Calculated properties

According to r2SCAN, Ba$_{2}$SrAu (R3m, #160) has a Sr–Au nearest-neighbor distance of 3.15 Å, a Ba–Au nearest-neighbor distance of 3.25 Å and a Ba–Sr nearest-neighbor distance of 4.43 Å. According to r2SCAN+rVV10 shifted to the HSE06 gap, Ag$_{2}$IBr (I$\bar{4}$2d, #122) has a static index of refraction (electronic only) of 2.07, an electronic contribution to the dielectric constant of 4.29, a real part of the complex refractive index at 589 nm of 2.19, an optical anisotropy Δn in the long-wavelength limit of 0.012, a Δn(589 nm) of 0.013 and a direct absorption onset at α = 1 μm⁻¹ of 2.45 eV. According to r2SCAN, Ca3PdGe3 (Cmcm) has a formation energy from the elements of -0.75 eV atom⁻¹. At the r2SCAN level, Sr$_{8}$GaRh$_{3}$O$_{16}$ (I$\bar{4}$2m, #121) shows a ⟨V$_{Bader}$⟩(Sr) of 16.3 Å^3, a ⟨V$_{Bader}$⟩(Ga) of 6.5 Å^3, a ⟨V$_{Bader}$⟩(Rh) of 10.3 Å^3 and a ⟨V$_{Bader}$⟩(O) of 13.4 Å^3. At the HSE06 level, polonium tetrafluoride (PoF$_{4}$) (I4$_{1}$/amd, #141) shows a computed band gap of 5.59 eV. According to r2SCAN, LaNpN$_{2}$Te (Cmcm, #63) has a formation energy from the elements of -1.68 eV atom⁻¹. At the r2SCAN level, Ag$_{2}$Cu$_{2}$TeO$_{6}$ (C2/m, #12) shows a magnitude of the Cu spin magnetic moment with spin-orbit coupling of 0.65 Bohr magnetons. At the r2SCAN+rVV10 level, K$_{2}$CuAsCl$_{6}$ (C2, #5) shows an average electron effective mass of 0.53 m0. At the r2SCAN+rVV10 level, C$_{15}$H$_{16}$N$_{2}$S (P$\bar{1}$, #2) shows a ⟨V$_{Bader}$⟩(C) of 10.4 Å^3, a ⟨V$_{Bader}$⟩(H) of 6.4 Å^3, a ⟨V$_{Bader}$⟩(N) of 13.3 Å^3 and a ⟨V$_{Bader}$⟩(S) of 31.4 Å^3. According to r2SCAN+rVV10, Cs2ZrSb2 (Ibam) has a V$_{zz}$(Cs) of -3.62 ×10²¹ V/m², an asymmetry parameter of the electric field gradient at Cs of 0.73, a magnitude of e²qQ/h at the Cs site of 0.300 MHz, a highest Cs NQR frequency of 0.061 MHz, a V$_{zz}$(Zr) of -7.49 ×10²¹ V/m² and an asymmetry parameter of the electric field gradient at Zr of 0.04. According to r2SCAN, CaCu8Zn4 (I4/mmm) has a V$_{zz}$(Ca) of 0.63 ×10²¹ V/m², an asymmetry parameter of the electric field gradient at Ca of 0.00, a magnitude of e²qQ/h at the Ca site of 0.622 MHz, a highest Ca NQR frequency of 0.133 MHz, a V$_{zz}$(Zn) of -3.06 ×10²¹ V/m² and an asymmetry parameter of the electric field gradient at Zn of 0.94. According to r2SCAN, Sr$_{2}$ZnGa$_{7}$ (P$\bar{4}$m2, #115) has a shear modulus G of 27.6 GPa, an E-modulus of 71.5 GPa, a Poisson's ratio of 0.30, a calculated density of 5.86 g/cm³, a modulus of hydrostatic compression of 58.2 GPa and a universal anisotropy index A^U of 0.21. According to r2SCAN, K4Si23 (Pm-3n) has a K 3p electron count per atom (filled states) of 6.0, a K 3p-band center vs. E$_{F}$ (occupied states) of -15.74 eV, a Si 3p electron count per atom (filled states) of 2.9 and a Si 3p-band center vs. E$_{F}$ (occupied states) of -4.70 eV. At the r2SCAN+rVV10 level, simple cubic bismuth shows a Bi 6s electron count per atom (filled states) of 1.9, an occupied Bi 6s band centre relative to the VBM of -10.83 eV, a Bi 6p electron count per atom (filled states) of 3.1 and an occupied Bi 6p band centre relative to the VBM of -2.63 eV. According to r2SCAN, Y$_{5}$ZnSe$_{4}$ (I4/m, #87) has an Y 4d projected DOS at the Fermi level (states/eV per Y atom) of 0.45, a Zn 3d projected DOS at the Fermi level (states/eV per Zn atom) of 0.011 and a Se 4p projected DOS at the Fermi level (states/eV per Se atom) of 0.064. At the r2SCAN+rVV10 level, RbMg4BiSb2 (P4/mmm) shows an electron effective mass in the ab plane of 0.33 m0 and a conduction-band effective mass along c of 0.61 m0. According to r2SCAN, Fe$_{4}$SnSb$_{12}$ (Im$\bar{3}$, #204) has a DOS at the Fermi level (SOC included) of 0.28 per eV per atom. According to r2SCAN, SrPdSn$_{2}$ (R$\bar{3}$m, #166) has a ⟨V$_{Bader}$⟩(Sr) of 21.1 Å^3, a ⟨V$_{Bader}$⟩(Pd) of 24.4 Å^3 and a ⟨V$_{Bader}$⟩(Sn) of 30.5 Å^3. According to r2SCAN, K$_{14}$In$_{4}$O$_{13}$ (P2$_{1}$/c, #14) has a mean Bader effective charge Q$_{B}$ of K of 0.81 e, a mean Bader effective charge Q$_{B}$ of In of 1.69 e and a mean Bader effective charge Q$_{B}$ of O of -1.39 e. At the r2SCAN level, YPd$_{15}$In$_{4}$ (P4/mmm, #123) shows a Re ε$_{r}$ at 633 nm wavelength of -5.8 and an imaginary part of the dielectric constant at a wavelength of 633 nm of 31. According to r2SCAN+rVV10, KIn$_{3}$Cl$_{4}$ (P2/c, #13) has an In–Cl nearest-neighbor distance of 2.74 Å and a K–Cl nearest-neighbor distance of 3.08 Å. According to r2SCAN, K2Hg(BrO3)2(NO3)2 (Pnnm) has an E$_{hull}$ of 141 meV/atom, a cohesive energy per atom of 3.07 eV atom⁻¹, a calculated density of 3.81 g/cm³ and a SOC-corrected formation energy of -0.512 eV atom⁻¹. According to r2SCAN, LaCu2GeP (P4/nmm) has a worst-axis resistivity scaling figure of merit ρ$_{0}$ × λ of 210 ×10⁻¹⁶ Ω m². At the r2SCAN level, LaNb$_{2}$Ge$_{2}$ (I4/mmm, #139) shows a La 5d electron count per atom (filled states) of 2.1, a La 5d-band center vs. E$_{F}$ (occupied states) of -2.55 eV, a La 4f electron count per atom (filled states) of 0.2, a La 4f-band center vs. E$_{F}$ (occupied states) of -1.74 eV, a Nb 4d electron count per atom (filled states) of 4.3 and a Nb 4d-band center vs. E$_{F}$ (occupied states) of -1.90 eV.